Simulation summary

We ran r2SCAN on Y$_3$Cu$_4$In$_7$ (C2/m, monoclinic) and found that its average volume per atom is 21.0 A^3/atom.
We ran r2SCAN on ScRh3Zn2 (P-3m1) and found that its DOS(E$_F$) is 0.41 per eV per atom.
When Ti$_4$InAlN$_2$ (P-6m2, hexagonal) is calculated with r2SCAN, the zz component of the In electric-field-gradient tensor in its principal axis system is -21.1 ×10²¹ V/m², the In-site field-gradient asymmetry parameter is 0.00, the In quadrupolar coupling magnitude is 395 MHz, the position of the highest-frequency peak in the indium NQR spectrum is 65.8 MHz, the zz component of the Al electric-field-gradient tensor in its principal axis system is -4.25 ×10²¹ V/m² and the Al-site field-gradient asymmetry parameter is 0.00.
We ran r2SCAN on AgClF (C2/c) and found that its density of states effective mass for electrons is 1.3 mₑ, its electron effective density of states (Nc) at 300 K is 3.8e+19 per cm³, its ΔE to next CB (same spin) is 0.00 eV, its m$_h$* is 0.63 mₑ, its m$_{dh}$* is 1.6 mₑ and its effective density of states at the valence band edge at 300 K is 5.2e+19 per cm³.
We ran r2SCAN on BaCaZn$_2$In$_2$ (P-3m1, trigonal) and found that its minimum zinc–indium bond distance d$_{min}$ is 2.78 Å, its minimum calcium–zinc bond distance d$_{min}$ is 3.18 Å and its minimum barium–indium bond distance d$_{min}$ is 3.71 Å.
When CaMgAg$_2$Al$_2$ (P-3m1, trigonal) is calculated with r2SCAN, the small-sphere absorption in water over the 400–700 nm range is 16 μm²/μm³ and the small-sphere absorption in water over the 700–1350 nm range is 4.4 μm²/μm³.
When RbCu$_2$CrS$_4$ (Ama2, orthorhombic) is calculated with r2SCAN, the ΔE$_f$ is -0.77 eV/atom.
When EuMnRhGe$_2$ (I-4m2, tetragonal) is calculated with r2SCAN, the DOS(E$_F$) is 0.74 per eV per atom.
When La$_3$Pd$_8$Ag (R3m, rhombohedral) is calculated with r2SCAN, the ε″ (interband, 3 eV) is 15 and the ε″ (interband, 5 eV) is 8.6.
When Ca$_2$MgZn$_3$In$_4$ (P-4m2, tetragonal) is calculated with r2SCAN, the zinc 3d occupation number per atom is 10, the centre of gravity of the occupied Zn 3d states with respect to the Fermi energy is -7.49 eV, the indium 5s occupation number per atom is 1.4, the centre of gravity of the occupied In 5s states with respect to the Fermi energy is -5.67 eV, the indium 5p occupation number per atom is 3.1 and the centre of gravity of the occupied In 5p states with respect to the Fermi energy is -2.34 eV.
We ran r2SCAN on OsSbSe (P2$_1$/c, monoclinic) and found that its conduction-band effective mass is 1.80 mₑ.
When La$_2$MnN$_3$ (P1, triclinic) is calculated with r2SCAN, the total magnetic moment per atom is 0.25 Bohr magnetons per atom.